{"compound": "monoclinic zirconia", "space_group": "P21/c", "system": "pair made of La incorporated on the Zr sublattice and La incorporated on the Zr sublattice (La_Zr–La_Zr), charge -1, spin 1/2, about C1 symmetry, nucleus: Zr with 7 O at 2.07 to 2.20 Å, 2.18 Å from the atom with the most spin", "method": "r2SCAN on HSE06 geometries", "remark": "this charge is never the stable one; the sign means little, as η is near 1", "⁹¹Zr nuclear quadrupole coupling constant (NQCC) [MHz]": -26.5}
{"compound": "HfZrO4", "space_group": "Pc", "system": "Sr on Hf's site next to a vacancy of O, polar orthorhombic phase, Hf and Zr in alternate (001) planes, charge +1, spin 1/2, on the O site with 2 Hf and 1 Zr at a mean 2.11 Å, about C1 symmetry, nucleus: Zr with 7 O at 2.06 to 2.29 Å, 2.09 Å from the atom with the most spin", "method": "PBEsol on HSE06 geometries", "remark": "this charge is never the stable one", "⁹¹Zr nuclear quadrupole coupling constant (NQCC) [MHz]": 28.6, "integrated spin magnetization in the atom's Voronoi volume [electrons]": -0.010}
{"compound": "monoclinic hafnium oxide", "system": "pair made of Ba incorporated on the Hf sublattice and Zr incorporated on the Hf sublattice (Ba_Hf–Zr_Hf), charge -1, spin 1/2, about C1 symmetry, nucleus: Zr with 7 O at 1.93 to 2.28 Å, part of the defect, 4.68 Å from the atom with the most spin", "method": "DD-PBE0 on HSE06 geometries", "remark": "this charge is never the stable one", "⁹¹Zr nuclear quadrupole coupling constant (NQCC) [MHz]": 40.3, "integrated spin magnetization in the atom's Voronoi volume [electrons]": 0.000}